Computed values

| Formula | Symmetry | System | Theory | Remark | Result |
|---|---|---|---|---|---|
| Cs₂Ca₂AsP | P4mm, no. 99 | - | GGA-PBEsol | - | polarization-averaged long-wavelength refractive index 2.486 |
| BaHfSe3 | P-1 | - | r2SCAN+rVV10+SOC | doubtful: it includes the strain energy of another functional's geometry | enthalpy of formation -1.89 eV/atom |
| CaAg₂Se₂ | P3̄m1, no. 164 | - | vdW-DF2 | - | Debye temperature from elastic wave velocities 206.3 K |
| NiPd₃Ag | C2/c, no. 15 | - | r²SCAN | - | D(E) averaged from about 0.4 eV below to about 0.4 eV above E_F 0.802 states/eV per atom; spin polarization near E_F -41.25 %; ω_max(Γ) of the simulation cell 226.8 cm^-1; largest single-site spin moment (m_max) 1.153 Bohr magnetons; mixing energy relative to Pd₄Ag and Ni₄Ag in the Immm structure -4.606 meV per atom |
| Cs2AcLaS4 | P2/m | - | GGA-PBEsol | - | cell volume per atom 32.7 Å3/atom |
| MnRuPdAl | F-43m | - | PET-OMat-S (machine-learned potential) | not the ground state | cell volume per atom 14.0 Å3/atom |
| NbZr₂Zn₃ | P4/mmm, no. 123 | - | PBEsol+DMFT | - | largest long-lived d-shell local moment in the paramagnetic state 0.223 Bohr magnetons; maximum instantaneous local moment of a d shell 1.785 Bohr magnetons; mass enhancement m*/m 1.076 |
| ZrSn₂N₄ | R3m, no. 160 | - | PET-OMAD-S+D3(BJ) (machine-learned potential) | - | bulk modulus 191 GPa |
| ordered HgAs₀.₂₅P₁.₇₅ | P1, no. 1 | - | GGA-PBEsol | - | calculated band gap E_g 1.01 eV |
| TaPd₂Cu | I4/mmm, no. 139 | - | r2SCAN+SOC | - | enthalpy of formation -0.32 eV/atom |
| CdLaCuGa₂ | I4̄m2, no. 119 | - | MACE-MPA-0 (machine-learned potential) | - | enthalpy of formation -0.42 eV/atom |
| Ge₂Si | P3m1, no. 156 | -1.5% equibiaxial strain in (0001) | PBEsol on HSE06 bands with spin–orbit coupling | doubtful | isotropic average of the electron mobility at T = 300 K 765.2 cm2/V·s; average electron mobility μ_e parallel to the strain plane at 300 K 706.4 cm2/V·s; cross-plane electron mobility (normal to the strained plane, 300 K) 882.8 cm2/V·s; hole mobility at 300 K averaged over x, y and z 4988 cm2/V·s; average μ_h in the strain plane at 300 K 6861 cm2/V·s; out-of-plane hole mobility at 300 K (normal to the strain plane) 1242 cm2/V·s |